compound	space group	case	method	remark	result
orthorhombic SnCu₄Y₂Ge₃	C222	copper-site lithium (site 3 of 3), 1 in 12	DFT-r2SCAN	-	D(E) averaged from about 0.4 eV below to about 0.4 eV above EF 0.308 states/eV per atom
TiTaW	P3m1	Hf substituting for Ta, 1 in 9	DFT-PBEsol	-	D(E) averaged from about 0.4 eV below to about 0.4 eV above EF 1.161 states/eV per atom
W	Pm-3n	Lu substituting for W (12-fold site), 1 in 32	WC	-	D(E) averaged from about 0.4 eV below to about 0.4 eV above EF 0.543 states/eV per atom
cubic CuPd₂As	Fm3̄m	-	WC	-	D(E) averaged from about 0.4 eV below to about 0.4 eV above EF 0.431 states/eV per atom
rhombohedral Zr₈C₄N₃O	R3̄m	neutral vacant zirconium site (next to 3 C and 3 N), 32-atom cell	LAK	-	D(E) averaged from about 0.4 eV below to about 0.4 eV above EF 0.221 states/eV per atom
Sc3CoAl5	Amm2	neutral Al vacancy (6-fold site), 36-atom cell	DFT-PBEsol	-	D(E) averaged from about 0.4 eV below to about 0.4 eV above EF 0.670 states/eV per atom
tetragonal GaCo₂Zr₅	I4/mcm	gallium-site lithium, 1 in 4	DFT-PBEsol	-	D(E) averaged from about 0.4 eV below to about 0.4 eV above EF 1.169 states/eV per atom
hexagonal Pd₂Ge	P6̄2m	palladium-site aluminum (4-fold site), 8.33% Al	DFT (LDA)	-	D(E) averaged from about 0.4 eV below to about 0.4 eV above EF 0.296 states/eV per atom
monoclinic Fe₂YO₄	C2/m	-	DFT-PBEsol	-	D(E) averaged from about 0.4 eV below to about 0.4 eV above EF 0.451 states/eV per atom; max. atomic spin moment ms 3.392 μB
hexagonal SnInY₄C₂	P6̄m2	indium-site silicon, 1 in 4	DFT-HSE06	-	D(E) averaged from about 0.4 eV below to about 0.4 eV above EF 0.230 states/eV per atom
monoclinic Al₁₂Sr	C2/m	-	DFT-PBEsol	-	D(E) averaged from about 0.4 eV below to about 0.4 eV above EF 0.423 states/eV per atom
tetragonal AlGa₄Pd	I4/mcm	palladium-site indium, 1 in 4	DFT-HSE06	doubtful	D(E) averaged from about 0.4 eV below to about 0.4 eV above EF 0.242 states/eV per atom
Zr3GaN	Cmcm	H substituting for N, 1 in 6	DFT-PBEsol	-	D(E) averaged from about 0.4 eV below to about 0.4 eV above EF 0.677 states/eV per atom
FeB-type TiSi	Pnma	titanium-site antimony, 1 in 16	vdW-DF-cx	-	D(E) averaged from about 0.4 eV below to about 0.4 eV above EF 0.496 states/eV per atom
orthorhombic ReMo₂ZrS₈	Pmm2	-	r2SCAN+D3(BJ)	-	D(E) averaged from about 0.4 eV below to about 0.4 eV above EF 0.388 states/eV per atom
Sc3Ge4	Cmcm	neutral Sc vacancy (7-fold site), 42-atom cell	DFT-r2SCAN	-	D(E) averaged from about 0.4 eV below to about 0.4 eV above EF 0.399 states/eV per atom
TiCoAl	P63/mmc	Ga substituting for Al (site 1 of 2), 1 in 12	DFT (LDA)	doubtful: the average over energy may be far from the value at the Fermi level itself, and can even change the other way	D(E) averaged from about 0.4 eV below to about 0.4 eV above EF 0.402 states/eV per atom
AlB2-type ZrB₂	P6/mmm	-	vdW-DF2	-	D(E) averaged from about 0.4 eV below to about 0.4 eV above EF 0.106 states/eV per atom
trigonal TiZr₂CN₂	P3m1	zirconium-site molybdenum (next to 3 C and 3 N), 12.5% Mo	DFT-PBEsol	-	D(E) averaged from about 0.4 eV below to about 0.4 eV above EF 0.327 states/eV per atom
monoclinic Y₆Sb₅Se	C2/m	neutral vacant yttrium site (site 2 of 2), 36-atom cell	DFT-PBEsol	-	D(E) averaged from about 0.4 eV below to about 0.4 eV above EF 0.227 states/eV per atom
cubic AuPd₇	Fm3̄m	palladium-site zinc (next to 2 Au and 10 Pd), 1 in 28	r2SCAN+rVV10	-	D(E) averaged from about 0.4 eV below to about 0.4 eV above EF 1.348 states/eV per atom
trigonal Al₃Pt₂	P3̄m1	neutral vacant platinum site, 45-atom cell	DFT-HSE06	-	D(E) averaged from about 0.4 eV below to about 0.4 eV above EF 0.169 states/eV per atom
tetragonal AlGaNP	P4̄m2	-	r2SCAN-L	doubtful: the average over energy may be far from the value at the Fermi level itself, and can even change the other way	D(E) averaged from about 0.4 eV below to about 0.4 eV above EF 0.090 states/eV per atom
tetragonal Sn₂YCa	P4/mmm	-	DFT-HSE06	-	D(E) averaged from about 0.4 eV below to about 0.4 eV above EF 0.479 states/eV per atom; isotropic shear modulus μ (Hill approximation) 24.53 GPa; Hill Young's modulus EH 63.29 GPa; elastic modulus C11 81.55 GPa; elastic modulus C12 24.29 GPa; elastic modulus C13 35.33 GPa
orthorhombic BiSc₄Se₃	Pmmm	neutral hydrogen in an interstitial position, 32-atom cell	HISS	-	D(E) averaged from about 0.4 eV below to about 0.4 eV above EF 0.437 states/eV per atom
tetragonal Ni₂SrSi₂N	I4/mmm	neutral vacant nitrogen site, 30-atom cell	DFT-r2SCAN	-	D(E) averaged from about 0.4 eV below to about 0.4 eV above EF 0.427 states/eV per atom
tetragonal AlCoNb	I4mm	-	DFT-r2SCAN	-	D(E) averaged from about 0.4 eV below to about 0.4 eV above EF 0.638 states/eV per atom; near-EF spin polarization -16.93 %; max. atomic spin moment ms 1.238 μB
Sc2Pd2Pb	P4/mbm	Al substituting for Pb, 1 in 6	DFT-r2SCAN	-	D(E) averaged from about 0.4 eV below to about 0.4 eV above EF 0.531 states/eV per atom
orthorhombic MgPt₇Ge₂Bi₂	Fmmm	germanium-site antimony, 1 in 4	DFT-HSE06	-	D(E) averaged from about 0.4 eV below to about 0.4 eV above EF 0.408 states/eV per atom
trigonal Pt₂MgSrSi₂	P3̄m1	-	DFT-r2SCAN	-	D(E) averaged from about 0.4 eV below to about 0.4 eV above EF 0.357 states/eV per atom
orthorhombic Zr₄PN₂	Cmcm	-	DFT-r2SCAN	-	D(E) averaged from about 0.4 eV below to about 0.4 eV above EF 0.441 states/eV per atom
orthorhombic Bi₂In₂Zr₃Hf₅	Imm2	-	DFT-r2SCAN	-	D(E) averaged from about 0.4 eV below to about 0.4 eV above EF 0.651 states/eV per atom; ΔH_mix relative to Hf₄InBi (Cmmm) and Zr₄InBi (Cmmm) 1.435 meV/atom